First-principles data

According to r²SCAN, an O atom (bonded to 1 In and 2 Ga; 3.83 Å from the defect) at interstitial H (charge -1; as H on metal; nearest metals In at 1.8 Å, In at 2.9 Å, Zn at 3.3 Å, In at 3.4 Å and Zn at 3.5 Å) in low-density a-InGaZnO$_{4}$ model with ρ = 5.24 g·cm⁻³ (remark: not checked against measurements; a learned potential made the glass; usually not the lowest form at this charge; without the cell's charged background, about 0.2 eV higher per unit of positive charge; with the core hole its sign may differ) has an O 1s XPS binding energy shift (initial-state approximation) referenced to the mean of all O sites in the defect-free film of -0.39 eV and an initial-state ΔBE(O 1s) vs. the same atom without the defect of 0.00 eV.